Calculated properties

gaseous RuCpEt(CO)⁻, doublet, rearranged, anion of: carbonyl(cyclopentadienyl)(ethyl)ruthenium / ωB97X-D3(BJ) / shortest Ru–C interatomic distance: 1.809 Å
gaseous Ru(cod)(CO)3⁻, doublet, rearranged, anion of: tricarbonyl(1,5-cyclooctadiene)ruthenium / ωB97X-D3(BJ) / shortest Ru–C interatomic distance: 1.867 Å
gaseous Ru(CO)3(py)⁺, doublet, cation of: tricarbonyl(pyridine)ruthenium / ωB97X-D3(BJ) / shortest center-to-ligand Ru-C distance: 1.926 Å / center-to-ligand d_max(Ru–C): 1.991 Å / r(Ru-N): 2.129 Å / C-Ru-C bond angle (min.): 91 degrees / largest C–Ru–C bond angle: 178 degrees / minimum C-Ru-N angle: 89 degrees
gaseous Ru(C6H6)(cod)⁺, doublet, cation of: (benzene)(1,5-cyclooctadiene)ruthenium / ωB97X-D3(BJ) / shortest center-to-ligand Ru-C distance: 2.186 Å / center-to-ligand d_max(Ru–C): 2.270 Å / C6H6-Ru-cod angle: 163 degrees